First-principles data

* TiSeHBr (R3m): r2SCAN+D3(BJ) mean electron effective mass 1.24 electron masses
* HfBiSb (Pma2), 2/2 SL: PET-MAD-S 1.6 (machine-learned potential) shear modulus (Hill average) 27.57 GPa, Young's modulus (Hill average) 74.58 GPa, Poisson's ratio (Hill average) 0.353, longitudinal speed of sound in a polycrystal 3.322 km/s, transverse speed of sound in a polycrystal 1.584 km/s, elastic Debye temperature 179.8 K
* TaSe2, 2D slab, 2L, θ = 0°, Se aligned over a deeper Se atom: HSE06+D3(BJ) work function 4.76 eV
* Ca2La2Zn2Al (R3m), 4/4 SL: HSE06 hybrid DFT computed band gap 0.00 eV